Calculated properties

HSE06 predicts that NbTi₂Si₂ (No. 127) (uniaxial strain ε = -1.5% along [110]) has an average volume per atom of 15.1 A^3/atom.
HSE06 predicts that BaCa4Cd (P4/mmm) (-1.5% biaxial strain in the (001) plane) has a DOS within ~0.2 eV of EF of 0.993 states/eV per atom and an average in-plane stress (tensile positive) of -0.208 GPa.